Calculated properties

compound & symmetry & theory & G_H [GPa] & polycrystalline Young's modulus (Hill) [GPa] & Voigt-Reuss-Hill Poisson ratio ν_VRH & polycrystalline longitudinal sound velocity [km s⁻¹] & shear sound speed (polycrystalline) [km s⁻¹] & Debye temperature from elastic constants [K] \\
\hline
Cr2Ag2SbS6 & C2/m, no. 12 & MACE-MPA-0 (machine-learned potential) & 15.80 & 43.07 & 0.363 & 4.175 & 1.937 & 229.3 \\